Simulation summary

Q: What does r2SCAN+rVV10 give for the reaction SiHCl(g) → SiHCl* (addition to dangling bonds; the Si atom bridges the two sites) at two neighbouring atoms of a step's edge (bare C and bare C) on H-covered 4H-SiC(0001) with bilayer steps, apart from the reacting sites (2.62 nm² cell)?
A: The Si-C distance at the transition state (a bond that the reaction forms, shorter of two) is 1.86 Å, the Si-C distance at the transition state (a bond that the reaction forms, longer of two) is 2.72 Å and the lower bound on the transition state's imaginary frequency is 69 cm-1.